Calculated properties

BaV2O6 (barium metavanadate) (P21/c, No. 14), (010) slab, thickness t = 5.3 Å | HSE06 | VBM depth below vacuum 7.44 eV
MnTeMoO6, Cl atom occupying an O lattice site (Cl_O) (3-fold site) in a sheet, substitution level 1/24 | HSE03 (remark: not the ground state; doubtful) | VBM depth below vacuum 6.06 eV
Al2SrAs2(11-20) (P63/mmc, No. 194), thickness t = 8.0 Å | HSE06 | VBM depth below vacuum 3.77 eV
YAgSe2 (P212121), (001) surface, 13.6 Å film | r2SCAN | VBM depth below vacuum 6.10 eV
CrSCl (P3m1), sheet, 1 layer | rVV10 (remark: doubtful) | VBM depth below vacuum 6.43 eV
CrNa3O4, (100) film, about 10 Å thick, orientation given in the ordered crystal's axes, with selenium in place of the outermost oxygen | MS-B86bl | VBM depth below vacuum 4.82 eV
KTl2Br3 (Immm), (010) surface, 9.8 Å film | r2SCAN | VBM depth below vacuum 5.73 eV
Cu2SiTe3(100) (Imm2, No. 44), thickness t = 4.2 Å | PBEsol | VBM depth below vacuum 4.60 eV
Cd3S2Te (Imm2), (100) surface, 8.5 Å film | r2SCAN | VBM depth below vacuum 6.00 eV
SnPb4SSe4(100) (I4/m, No. 87), thickness t = 9.5 Å | PBEsol | VBM depth below vacuum 4.51 eV
AuCaAs(11-20) (P63mc, No. 186), thickness t = 4.4 Å | r2SCAN | VBM depth below vacuum 4.22 eV
gamma-indium monoselenide, sheet, 1L | PBEsol+D3(BJ) | VBM depth below vacuum 5.97 eV
ordered NaCl0.8Br0.2(010) (C2/m, No. 12), thickness t = 8.0 Å | PBEsol+D3(BJ) | VBM depth below vacuum 6.18 eV
PdBaO3(10-10) (P63mc, No. 186), thickness t = 4.9 Å | LDA | VBM depth below vacuum 3.31 eV
barite-type potassium tetrafluoroborate(100), thickness t = 13.0 Å | r2SCAN | VBM depth below vacuum 8.38 eV
RhTeBr (C2/m, No. 12), sheet, 2-layer | r2SCAN+D3(BJ)-ATM | VBM depth below vacuum 5.45 eV
Bi3SbGa2Te9 (Cm, No. 8), sheet, 1L | MS1 (remark: doubtful) | VBM depth below vacuum 4.98 eV
Zr3S2Se4, sheet | r2SCAN | VBM depth below vacuum 6.14 eV
KCrS2 (potassium chromium disulfide) (P-3m1, No. 164), (11-20) slab, thickness t = 5.4 Å | HSEsol | VBM depth below vacuum 4.20 eV
MgGeO3 (magnesium metagermanate) (P21/m, No. 11), sheet, 1L | r2SCAN+rVV10 | VBM depth below vacuum 8.34 eV
Zn3STe2(010) (Imm2, No. 44), thickness t = 12.4 Å | HISS | VBM depth below vacuum 6.01 eV
Ba2CdAsBi(110) (Cmc21, No. 36), thickness t = 18.3 Å | HSE06 | VBM depth below vacuum 2.82 eV
CdK2SbH(100) (P21/m, No. 11), thickness t = 7.1 Å | vdW-DF2 | VBM depth below vacuum 2.65 eV
PbAl2ZrO6 (P-3m1), (10-10) surface, 11.9 Å film | HSE06 | VBM depth below vacuum 5.56 eV
BiAgSr(001) (P4/nmm, No. 129), thickness t = 7.5 Å | HSE06 | VBM depth below vacuum 2.42 eV
ordered Si0.5Ge0.5(110) (Fmmm, No. 69), film thickness: 12.7 Å, termination: H | r2SCAN | VBM depth below vacuum 4.53 eV
MoWSSe3 (Pmc21, No. 26), sheet, 2-layer | r2SCAN+D3(BJ) (remark: doubtful) | VBM depth below vacuum 5.59 eV
B5PAs3Sb (R3m), (11-20) surface, 6.8 Å film | PBEsol | VBM depth below vacuum 5.19 eV
UCu2As2 (P-3m1), (11-20) surface, 4.0 Å film | HSE12s | VBM depth below vacuum 4.12 eV
ZnCd2Se3(010) (Imm2, No. 44), thickness t = 18.9 Å | TASK | VBM depth below vacuum 5.89 eV
HgNa4P2(11-20) (R-3m, No. 166), thickness t = 9.9 Å | PBEsol | VBM depth below vacuum 3.54 eV
InSnBr3 (R-3), (11-20) surface, 7.8 Å film | HSE06 | VBM depth below vacuum 5.74 eV